DFT results

gaseous SiCl3(NMe2), name: trichloro(dimethylamino)silane / ωB97X-D3(BJ) / minimum Si–Cl distance between central atom and ligand: 2.031 Å / max. central atom-ligand distance d(Si-Cl): 2.044 Å / internuclear separation R(Si–N): 1.684 Å / smallest Cl–Si–Cl valence angle: 107 degrees / widest Cl–Si–Cl angle: 109 degrees / smallest chlorine–silicon–nitrogen angle: 110 degrees
gaseous SiCl3(OSiMe3)⁻, doublet, anion of: trichloro(trimethylsiloxy)silane / ωB97X-D3(BJ) / minimum Si–Cl distance between central atom and ligand: 2.127 Å / max. central atom-ligand distance d(Si-Cl): 2.308 Å / Si–O distance (center to ligand): 1.645 Å / smallest Cl-Si-Cl angle (at the central atom): 97 degrees / largest Cl-Si-Cl angle (at the central atom): 157 degrees / smallest Cl-Si-O angle (at the central atom): 96 degrees